Computed values

- Ru(10-10) with 1.1 F/nm² on the terrace, etch step *RuF3 + *F → RuF4(g) (the Ru is an adatom, and takes F from the terrace), simulation cell with a 0.92 nm² cross-section parallel to the surface: transition-state theory on rev-vdW-DF2//r²SCAN+rVV10 (remark: not checked against measurements; a higher saddle may lie on the way; its electronic state is in doubt; r2SCAN+rVV10's magnetism here may be an artefact; the initial surface has a lower form; the products lie above the transition state) log10[k(25 °C)/s⁻¹] for crossing the barrier 11.5, log10[k(250 °C)/s⁻¹] for crossing the barrier 12.0, log10[k(600 °C)/s⁻¹] for crossing the barrier 12.3
- unpassivated Ge(111)-2×2 surface with germanium adatoms, reaction InCl3(g) → InCl2* + Cl* (dissociative adsorption; InCl2 goes to the Ge rest atom and Cl to the Ge adatom) at an adatom and the nearest rest atom (bare Ge and bare Ge), cell cross-section 1.66 nm² parallel to the surface: transition-state theory on RPBE//r²SCAN+rVV10 (remark: r2SCAN+rVV10 missed its lab check on barriers; the saddle may be that of another motion) log₁₀ of the first-order rate constant for reaction from the adsorbed state, in s⁻¹, at 300 °C 11.1, log₁₀ of the first-order rate constant for reaction from the adsorbed state, in s⁻¹, at 400 °C 11.2, log₁₀ of the first-order rate constant for reaction from the adsorbed state, in s⁻¹, at 500 °C 11.4
- β-Si₃N₄(0001) with 6.0 surface NH₂ and 6.0 surface NH species per square nanometre, reaction N-H* + VO(OiPr)3 → N-VO(OiPr)2* + iPrOH (first ligand exchange), cell cross-section 1.50 nm² parallel to the surface: transition-state theory on ωB97M-V//r²SCAN+rVV10 (remark: r2SCAN+rVV10 missed its lab check on barriers) log₁₀ of the first-order rate constant for reaction from the adsorbed state, in s⁻¹, at 100 °C -1.8, log₁₀ of the first-order rate constant for reaction from the adsorbed state, in s⁻¹, at 200 °C 1.2, log₁₀ of the first-order rate constant for reaction from the adsorbed state, in s⁻¹, at 300 °C 3.2, log₁₀ of the first-order rate constant for reaction from the adsorbed state, in s⁻¹, at 400 °C 4.5
- hydrogen-terminated In₀.₂₅Ga₀.₇₅N(0001) surface, reaction H* + H* → H2(g) (recombinative desorption) at two neighbouring top atoms (Ga-H and Ga-H), 3/4 ML H, 1.11 nm² supercell: transition-state theory on HSE06-D3(BJ)//r²SCAN+rVV10 (remark: r2SCAN+rVV10 missed its lab check on barriers; one random arrangement of the alloy) lg(k/s⁻¹) at 700 °C 1.5, lg(k/s⁻¹) at 900 °C 3.8, lg(k/s⁻¹) at 1100 °C 5.4
- α-cristobalite SiO₂(101) with 4.9 single Si-OH groups per nm², reaction O-SbCl2* + H2S → O-SbCl(SH)* + HCl (co-reactant's ligand exchange; following O-H* + SbCl3 → O-SbCl2* + HCl; the grafted Sb is bonded to one O of the surface), cell cross-section 1.63 nm² parallel to the surface: transition-state theory on HSE06-D3(BJ)//r²SCAN+rVV10 (remark: r2SCAN+rVV10 missed its lab check on barriers; a higher saddle may lie on the way; the products lie above the transition state) log₁₀ of the first-order rate constant for reaction from the adsorbed state, in s⁻¹, at 300 °C 5.2, log₁₀ of the first-order rate constant for reaction from the adsorbed state, in s⁻¹, at 400 °C 6.0
- otherwise clean Ge(001)-2×1 with one Ga atom at the other end of the first atom's dimer, reaction Cl* + H* → HCl(g) (recombinative desorption) at neighbouring atoms of two dimers in one row (Ge-Cl and Ge-H), cell cross-section 2.56 nm² parallel to the surface: transition-state theory on rev-vdW-DF2//r²SCAN+rVV10 (remark: r2SCAN+rVV10 missed its lab check on barriers; the saddle may be that of another motion) lg(k/s⁻¹) at 300 °C 0.5, lg(k/s⁻¹) at 400 °C 2.6, lg(k/s⁻¹) at 500 °C 4.1
- hydroxylated α-Al₂O₃(0001) (15.3 bridging OH nm⁻²), reaction O-H* + (O)2GaMe* → (O)3Ga* + CH4 (later ligand exchange; following O-H* + GaMe3 → O-GaMe2* + CH4 and then O-H* + O-GaMe2* → (O)2GaMe* + CH4; the grafted Ga is bonded to two O and one OH of the surface), calculated in a cell of 1.37 square nanometers: transition-state theory on RPBE//r²SCAN+rVV10 (remark: r2SCAN+rVV10 missed its lab check on barriers) log₁₀[k(100 °C)/s⁻¹] for the barrier-crossing step -8.1, log₁₀[k(200 °C)/s⁻¹] for the barrier-crossing step -3.6, log₁₀[k(300 °C)/s⁻¹] for the barrier-crossing step -0.7, log₁₀[k(400 °C)/s⁻¹] for the barrier-crossing step 1.3
- clean InAs(001)-(2×4)β2, reaction Ga(C2H5)3(g) → Ga(C2H5)2* + C2H5* (dissociative adsorption) at the two atoms of one dimer (bare As and bare As), top dimer, 2.96 nm² surface cell: transition-state theory on HSE06-D3(BJ)//r²SCAN+rVV10 (remark: r2SCAN+rVV10 missed its lab check on barriers) log₁₀ of the first-order rate constant for reaction from the adsorbed state, in s⁻¹, at 400 °C 3.7, log₁₀ of the first-order rate constant for reaction from the adsorbed state, in s⁻¹, at 550 °C 5.4, log₁₀ of the first-order rate constant for reaction from the adsorbed state, in s⁻¹, at 700 °C 6.5